DFT results

Q: What does r2SCAN give for Co3Ti5 (space group P4/mmm, #123) (at 3 GPa)?
A: The volume change is -2.005 %.

Task: estimate the PBEsol result for Co10Cu2MoW3 (space group P4/mmm, #123) (at 2.5 GPa) (remark: doubtful: a reported test of magnetic order or of stability may not show what is said of it).
Answer: largest on-site spin moment 0.603 μ_B